According to r2SCAN, K$_2$PI$_5$ (I4mm) has a formation enthalpy of -0.98 eV/atom.
At the LDA level, LiMgVO$_4$ (Cmcm) (remark: doubtful: it includes the strain energy of another functional's geometry) shows a formation enthalpy of -2.80 eV/atom.
According to BEEF-vdW, RhInSn (Ima2) has a formation enthalpy of -0.34 eV/atom.
According to r2SCAN, B$_5$P$_3$BiSb (R3m) has a formation enthalpy of 0.14 eV/atom.